Relaxed structures from a DFT study of the gas-phase protolysis MoO2(acac)2 + HCl → MoO2(acac)Cl + Hacac; Hacac: acetylacetone (enol), acac: acetylacetonate

They can include metastable forms and fragments. Learned potentials proposed many of the starting structures.

The products' complex (10 C, 1 Cl, 15 H, 1 Mo and 6 O atoms, singlet), relaxed in ωB97X-D3(BJ):
33
pbc="F F F"
Mo 1.807 -1.76 -1.09
C -1.877 -2.628 1.341
H -1.624 -1.997 2.208
H -1.57 -3.656 1.579
H -2.961 -2.586 1.168
C -1.087 -2.138 0.157
O 0.163 -2.303 0.213
C -1.741 -1.513 -0.929
H -2.824 -1.404 -0.901
C -1.054 -1.072 -2.055
C -1.786 -0.467 -3.221
H -2.871 -0.428 -3.056
H -1.57 -1.06 -4.123
H -1.4 0.549 -3.397
O 0.22 -1.13 -2.209
C -1.06 3.057 2.466
H -1.955 3.409 1.929
H -1.403 2.537 3.374
H -0.439 3.917 2.749
C -0.308 2.097 1.601
O -1.02 1.046 1.228
C 1.002 2.273 1.222
H 1.537 3.158 1.562
C 1.687 1.302 0.414
C 3.13 1.505 0.064
H 3.708 0.655 0.457
H 3.521 2.447 0.469
H 3.243 1.479 -1.029
O 1.076 0.278 0.009
O 2.857 -0.795 -1.963
O 1.974 -3.272 -1.756
Cl 3.044 -1.99 0.861
H -0.42 0.487 0.659

The reactants' complex (10 C, 1 Cl, 15 H, 1 Mo and 6 O atoms, singlet), relaxed in ωB97X-D3(BJ):
33
pbc="F F F"
Mo -1.357 0.435 1.061
C 0.435 -0.836 -2.896
H -0.248 -0.281 -3.56
H 0.647 -1.815 -3.345
H 1.358 -0.249 -2.793
C -0.243 -0.95 -1.558
O -0.177 0.044 -0.797
C -0.926 -2.157 -1.217
H -0.951 -2.96 -1.952
C -1.483 -2.393 0.022
C -2.102 -3.718 0.367
H -1.599 -4.129 1.256
H -3.158 -3.559 0.632
H -2.034 -4.434 -0.462
O -1.512 -1.538 1.004
C 2.969 -0.173 2.104
H 2.847 -0.417 3.171
H 3.047 -1.126 1.558
H 3.886 0.412 1.962
C 1.738 0.556 1.632
O 0.644 -0.055 1.765
C 1.85 1.86 1.088
H 2.839 2.307 0.999
C 0.747 2.618 0.728
C 0.893 4.025 0.224
H 0.3 4.699 0.861
H 0.472 4.08 -0.792
H 1.94 4.354 0.208
O -0.478 2.212 0.798
O -2.675 0.781 0.063
O -1.917 0.639 2.616
Cl -2.904 0.885 -3.027
H -2.847 0.884 -1.722

The products' complex (10 C, 1 Cl, 15 H, 1 Mo and 6 O atoms, singlet), relaxed in ωB97X-D3(BJ):
33
pbc="F F F"
Mo -0.913 -0.98 2.387
C -2.828 -1.163 -1.681
H -3.833 -1.338 -1.269
H -2.68 -1.759 -2.591
H -2.756 -0.093 -1.936
C -1.799 -1.461 -0.623
O -2.014 -0.971 0.519
C -0.655 -2.23 -0.938
H -0.541 -2.616 -1.95
C 0.312 -2.543 0.011
C 1.49 -3.409 -0.343
H 2.417 -2.849 -0.142
H 1.493 -4.292 0.314
H 1.47 -3.729 -1.393
O 0.302 -2.143 1.232
C 1.135 3.033 -2.471
H 1.746 2.453 -3.18
H 0.199 3.301 -2.985
H 1.671 3.947 -2.186
C 0.819 2.186 -1.28
O 0.179 1.067 -1.576
C 1.152 2.526 0.01
H 1.677 3.463 0.193
C 0.793 1.69 1.122
C 1.119 2.121 2.52
H 1.699 1.33 3.016
H 0.178 2.216 3.083
H 1.667 3.071 2.538
O 0.195 0.6 0.92
O -1.809 -2.195 3.079
O 0.325 -0.695 3.474
Cl -2.239 0.871 2.84
H 0.028 0.592 -0.71

The reactants' complex (10 C, 1 Cl, 15 H, 1 Mo and 6 O atoms, singlet), relaxed in ωB97X-D3(BJ):
33
pbc="F F F"
Mo -1.383 0.372 1.05
C 0.403 -1.031 -2.845
H -0.201 -0.344 -3.461
H 0.467 -2.006 -3.345
H 1.402 -0.585 -2.74
C -0.251 -1.112 -1.491
O -0.13 -0.114 -0.742
C -0.965 -2.29 -1.118
H -1.022 -3.11 -1.834
C -1.491 -2.49 0.143
C -2.109 -3.8 0.54
H -1.583 -4.192 1.423
H -3.156 -3.626 0.833
H -2.071 -4.538 -0.272
O -1.487 -1.608 1.101
C 2.929 -0.003 2.196
H 2.807 -0.132 3.283
H 3.03 -1.007 1.758
H 3.836 0.582 1.994
C 1.687 0.645 1.643
O 0.604 0.03 1.842
C 1.774 1.881 0.958
H 2.755 2.331 0.807
C 0.652 2.577 0.534
C 0.757 3.916 -0.135
H 0.161 4.65 0.428
H 0.311 3.833 -1.139
H 1.796 4.261 -0.214
O -0.562 2.16 0.682
O -2.654 0.631 -0.032
O -2.024 0.65 2.562
Cl -1.963 2.029 -2.759
H -2.319 1.442 -1.652
